Computed values

When O on N's site next to Si on B's site in BN (space group F-43m) (charge +1, spin 1/2, about Cs symmetry, nucleus: B with 4 N at 1.55 to 1.57 Å, 2.39 Å from the atom with the most spin, mean of 2 alike) is calculated with PBEsol on HSE06 geometries (remark: this charge is never the stable one; the sign means little, as η is near 1), the quadrupole coupling eQVzz/h of ¹¹B is -0.23 MHz.